B3LYP-D4/C-PCM with 12 explicit outer waters run on [Ru(OH)4(H2O)2](aq), triplet state, octahedral geometry finished: ⟨r(Ru–O_OH)⟩ = 1.960 Å, mean Ru–O(water) bond distance = 2.096 Å, average number of H-bonds donated to outer-shell waters = 7, average number of HBs accepted from the outer solvating waters = 6.5